Simulation summary

compound & symmetry & method & D$_{calc}$ [g/cm^3] & formation energy with respect to competing phases [meV per atom] & crystal binding energy relative to isolated atoms [eV atom⁻¹] & DOS at E$_{F}$ [per eV per atom] \\
\hline
trigonal Co$_{2}$AlSn$_{2}$ & P$\bar{3}$m1 & r²SCAN & 8.04 & 161 & 3.94 & 0.32 \\